With optB88-vdW//rev-vdW-DF2, we obtain for CCCHC(C)O adsorbed on Rh(100) (remark: the same calculation in rev-vdW-DF2 missed its lab check) a formation energy referenced to gas-phase CH<sub>4</sub>, H<sub>2</sub>O and H<sub>2</sub> of 6.38 eV.
Calculations on the C interstitial near the SiO<sub>2</sub>/4H-SiC(1-100) interface (6.2 Å into the 4H-SiC from interface 2, bonded to 1 C + 2 Si at charge +2, bonded to 4 Si at charge -2, Fermi level at the VBM of 4H-SiC, against graphite) with HSE06 (remark: one site in one model; the defect moves or rebonds away from this site; not checked against measurements) yield a defect formation energy E<sub>f</sub> for q = -2 of 11.69 eV.
Calculations on missing O atom near the interface of amorphous HfO<sub>2</sub> with amorphous Al<sub>2</sub>O<sub>3</sub> (depth 3.0 Å from interface 1 into amorphous HfO<sub>2</sub>, site bonded to 3 Hf, E<sub>F</sub> at VBM(a-HfO<sub>2</sub>), relative to gas-phase O<sub>2</sub> molecules) with r²SCAN (remark: one site in one model; not converged with the cell's size; a lower structure may be missing; not checked against measurements) yield a defect formation energy E<sub>f</sub> for q = +2 of -0.06 eV.
Calculations on substitutional Si on the C site near the Al<sub>2</sub>O<sub>3</sub>/4H-SiC(0001) interface (0.5 Å into the 4H-SiC from interface 2, the C face, (000-1), of 4H-SiC against Al2O3, at a site bonded to 1 O + 3 Si, Fermi level at the VBM of 4H-SiC, against Si and graphite) with r²SCAN (remark: one site in one model; involves a charge that breaks a bond of the interface's own; not converged with the cell's size; not checked against measurements) yield a defect formation energy E<sub>f</sub> for q = -1 of 2.14 eV.
Calculations on Zn replacing Hf near the interface of an amorphous HfO<sub>2</sub> layer on amorphous InGaZn<sub>4</sub>O<sub>7</sub> (located 5.9 Å from interface 1 within amorphous HfO<sub>2</sub>, 6 O nearest neighbours, E<sub>F</sub> at VBM(a-InGaZn<sub>4</sub>O<sub>7</sub>), μ referenced to hcp Zn, hcp Hf) with HSE06 (remark: one site in one model; includes a wider rearrangement of the stack; not converged with the cell's size; a hybrid's energy for a metal is a doubtful reference; not checked against measurements) yield a defect formation energy E<sub>f</sub> for q = 0 of 9.32 eV.
With r²SCAN, we obtain for P vacancy near the pseudomorphic In<sub>0.5</sub>Ga<sub>0.5</sub>P/GaAs(001) interface (6.3 Å into the In0.5Ga0.5P from interface 1, at a site bonded to 2 Ga + 2 In, Fermi level at the VBM of GaAs, against black P) (remark: one site in one model; not checked against measurements) a defect formation energy E<sub>f</sub> for q = +1 of 2.31 eV, a defect formation energy E<sub>f</sub> for q = 0 of 2.88 eV, a defect formation energy E<sub>f</sub> for q = -1 of 3.48 eV and a defect formation energy E<sub>f</sub> for q = -2 of 4.51 eV.
With r2SCAN+rVV10//rev-vdW-DF2, we obtain for atomic N adsorbed on Al-terminated D023-ZrAl3(110) (remark: the same calculation in rev-vdW-DF2 missed its lab check) an E<sub>f</sub> (vs. NH<sub>3</sub>(g), H<sub>2</sub>(g)) of -0.51 eV.
Calculations on SiH<sub>2</sub>CH<sub>3</sub> on Si-terminated CoSi<sub>2</sub>(111) with 9.9 Cl atoms per nm² preadsorbed (periodic surface cell of 1.12 square nanometres) with optB88-vdW//rev-vdW-DF2 (remark: the same calculation in rev-vdW-DF2 missed its lab check on clean surfaces; the surface itself rearranges; the layer rearranges into a higher form than its reference, and a lower one may exist; an adsorbed state may be short-lived; the layer has a lower arrangement that the search missed; may include a further rebuilding of the surface) yield a formation energy referenced to gas-phase CH<sub>4</sub>, SiH<sub>4</sub> and H<sub>2</sub> of 0.55 eV and a shift in adsorption energy vs. the clean surface (positive if weaker) of 1.13 eV.